orthorhombic MoVSe4 in Pmma, #51, Cl incorporated on the Se sublattice (Cl_Se) (next to 1 Mo and 2 V), 1/16 substitution / rVV10 / total spin magnetic moment of the cell 0.799 μB / maximum spin magnetic moment on a single atom 0.474 μB
ZnTiO3 in P-1, neutral Zn vacancy, 30-atom cell / AM05 / total spin magnetic moment of the cell 2 μB / maximum spin magnetic moment on a single atom 0.681 μB
monoclinic ZrVO4F in C2/m, #12, neutral Zr-on-vanadium antisite defect (Zr_V), supercell of 28 atoms / PBEsol / total spin magnetic moment of the cell 1 μB / maximum spin magnetic moment on a single atom 0.294 μB
W4MoS6Te4, Br substituting for S (site 2 of 6) in a sheet, 1 in 18 / LDA (remark: doubtful) / total spin magnetic moment of the cell 0.000 μB / maximum spin magnetic moment on a single atom 0.001 μB
trigonal W3MoSe3Te5 in P3m1, #156, Pt incorporated on the W sublattice (Pt_W) (next to 6 Se), 1/9 substitution / r2SCAN (remark: doubtful: the moment doesn't fit the electron count, so bands are partly filled on this k-mesh) / total spin magnetic moment of the cell 1.858 μB / maximum spin magnetic moment on a single atom 0.633 μB
triclinic Cs2ZnP2Se6 in P-1, #2, As incorporated on the Se sublattice (As_Se) (site 1 of 6), 1/24 substitution / PBEsol / total spin magnetic moment of the cell 1 μB / maximum spin magnetic moment on a single atom 0.221 μB
MnCO3 in P2/c, B substituting for C, 1 in 6 / r2SCAN+rVV10 (remark: not the ground state) / total spin magnetic moment of the cell 29 μB / maximum spin magnetic moment on a single atom 4.377 μB
trigonal RbCrS2O8 in P-3, #147, Te incorporated on the S sublattice (Te_S), 1/6 substitution / PBEsol+U / total spin magnetic moment of the cell 8.999 μB / maximum spin magnetic moment on a single atom 2.891 μB
tetragonal Mg2VRh5B2 in P4/mbm, #127, Ti incorporated on the vanadium sublattice (Ti_V), 1/4 substitution / HSE06 (remark: doubtful) / total spin magnetic moment of the cell 2.308 μB
orthorhombic Cs5Nb2S4Br9 in Immm, #71, neutral missing Nb atom (v_Nb), supercell of 40 atoms / r2SCAN / total spin magnetic moment of the cell 1 μB / maximum spin magnetic moment on a single atom 0.343 μB
trigonal Ba3Rh2BiO9 in P-3m1, #164, neutral Bi self-interstitial (Bi_i), supercell of 30 atoms / r2SCAN+rVV10 (remark: doubtful: the moment doesn't fit the electron count, so bands are partly filled on this k-mesh) / total spin magnetic moment of the cell 2.869 μB / maximum spin magnetic moment on a single atom 0.763 μB
orthorhombic Hf2N2Se in Immm, #71, Bi incorporated on the Se sublattice (Bi_Se), 1/5 substitution / PBEsol / total spin magnetic moment of the cell 1 μB / maximum spin magnetic moment on a single atom 0.297 μB
tetragonal LiSr2CuO4 in P4/mmm, #123, Mg incorporated on the Li sublattice (Mg_Li), 1/4 substitution / r2SCAN (remark: doubtful: the moment doesn't fit the electron count, so bands are partly filled on this k-mesh) / total spin magnetic moment of the cell 0.810 μB / maximum spin magnetic moment on a single atom 0.304 μB
Ga6Te5Se, Hg incorporated on the Ga sublattice (Hg_Ga) (site 2 of 6) in a sheet, 1/18 substitution / r2SCAN+D3(BJ)-ATM / total spin magnetic moment of the cell 1 μB / maximum spin magnetic moment on a single atom 0.127 μB
orthorhombic Ca2GeO4 in Fddd, #70, Ga incorporated on the Ge sublattice (Ga_Ge), 1/6 substitution / AM05 / total spin magnetic moment of the cell 0.999 μB / maximum spin magnetic moment on a single atom 0.165 μB
hexagonal Sr3BSbO3 in P6_3/mmc, #194, Se incorporated on the Sb sublattice (Se_Sb), 1/6 substitution / WC (remark: doubtful) / total spin magnetic moment of the cell 0.001 μB / maximum spin magnetic moment on a single atom 0.000 μB